1. polar orthorhombic ZrO2 (space group 29) with cation-site Sc at 6.25% and compensating O vacancies on 1.56% of the O sublattice, (111)-oriented film at +3% epitaxial strain, biaxial, one Zr30Sc2O63 special quasirandom structure, uniform switching through the t-phase: r2SCAN+rVV10 (remark: the polar phase is strongly distorted; the tetragonal structure is distorted) volume per cation site at the transition state 34.81 Å3, calculated E_gap (at the transition state) 4.1 eV
2. Pca2₁ HfO2, (011) epitaxial film, in-plane biaxial strain -2%: r2SCAN+rVV10 volume per cation 32.37 Å3, mean polar off-site displacement of the anion sublattice from fluorite 0.297 Å, half the trace of the in-plane stress tensor (tensile positive) -8.4 GPa
3. Be-substituted wurtzite ZnO (50% cation-site substitution), relaxed lattice parameters and positions (zero stress), one Zn24Be24O48 SQS, no configurational averaging: r2SCAN+rVV10 volume per cation 18.12 Å3, c/a axial ratio 1.615, ⟨u⟩ 0.3794
4. tetragonal P42/nmc ZrO2 with Nd substituting 6.25% of the cation sites and charge-compensating vacancies on 1.56% of the O sites, epitaxially strained to the (001) plane of the polar phase at +2% biaxial strain, in its own lowest-energy orientation, single Zr30Nd2O63 SQS: r2SCAN+rVV10 (remark: the tetragonal cell is distorted, and is tetragonal only on average) volume per cation 35.60 Å3, half the trace of the in-plane stress tensor (tensile positive) 4.6 GPa
5. ZB Ga0.75Sc0.25N containing 12.5% lanthanum (cation basis), relaxed lattice parameters and positions (zero stress), one Ga30Sc12La6N48 SQS, no configurational averaging: r2SCAN+rVV10 volume per cation 26.09 Å3
6. polar orthorhombic Hf0.5Zr0.5O2 (space group 29) with cation-site Be at 6.25% and compensating O vacancies on 3.12% of the O sublattice, relaxed lattice parameters and positions (zero stress), one Hf15Zr15Be2O62 SQS, no configurational averaging: r2SCAN+rVV10 volume per cation 33.52 Å3, mean polar off-site displacement of the anion sublattice from fluorite 0.196 Å
7. Be-substituted wurtzite ZnO (25% cation-site substitution), (0001) growth plane, 0% biaxial strain, disorder represented by a single quasi-random Zn36Be12O48 supercell: r2SCAN+rVV10 volume per cation 20.55 Å3, c/a axial ratio 1.611, ⟨u⟩ 0.3802, half the trace of the in-plane stress tensor (tensile positive) 0.0 GPa
8. Te-doped orthorhombic Pbcn Hf0.5Zr0.5O2 with 3.12% of cation sites doped, relaxed lattice parameters and positions (zero stress), one Zr16Hf15TeO64 SQS, no configurational averaging: r2SCAN+rVV10 volume per cation 36.71 Å3
9. ZB AlN containing 4.17% boron (cation basis), relaxed lattice parameters and positions (zero stress), one Al46B2N48 SQS, no configurational averaging: r2SCAN+rVV10 volume per cation 20.37 Å3